First-principles data

Sc5Se4S (space group I4/m), neutral Sc-on-Se antisite, 30-atom cell, from the pure elements by r2SCAN+rVV10 → formation enthalpy 6.44 eV